Computed values

Task: estimate the PBE result for BaSrRu2O6 (space group P4/mmm).
Answer: volume 12.8 Å³ per atom

Q: What does PBE give for a sheet of tungsten disulphide (WS2)?
A: The electron affinity is 3.91 eV.

Q: What does PBEsol give for Ba2SnTiO6 (space group Fm-3m) (at 3 GPa)?
A: The bulk modulus is 178 GPa.

Q: What does SevenNet-0 (machine-learned potential) give for TaTi2C2Si (space group P-6m2, hexagonal)?
A: The elastic constant C44 is 105.6 GPa, the Poisson's ratio (Hill average) is 0.307, the longitudinal speed of sound in a polycrystal is 6.676 km/s, the transverse speed of sound in a polycrystal is 3.520 km/s and the elastic Debye temperature is 506.1 K.

Task: estimate the r2SCAN result for CdZn3Se2Te2 (space group Pm) (+2.4% biaxial strain in the (001) plane).
Answer: lattice constant a 6.106 Å, lattice constant b 4.329 Å, lattice constant c 8.413 Å, density 5.389 g/cm³, mean distance to the nearest neighbour 2.551 Å and shortest distance from Te to its first shell of neighbours 2.655 Å

Task: estimate the WC result for a sheet of nickel dioxide (NiO2) (ε_biax = -1.5% in plane).
Answer: electron affinity 6.87 eV

Task: estimate the PBE result for B2 TiRu (space group Pm-3m, cubic) (-1.6% equibiaxial strain in (001)).
Answer: density of states within about 0.2 eV of the Fermi level 0.261 states/eV per atom, mean Fermi velocity 7.141 10⁵ m/s, energy relative to the unstrained cell 11.87 meV/atom and mean in-plane stress, positive in tension -7.786 GPa

Q: What does HSE06@PBE give for BaSrF2Cl2 (space group Imma, orthorhombic) (+0.75% strain applied along the [001] axis)?
A: The calculated smallest direct gap is 7.092 eV.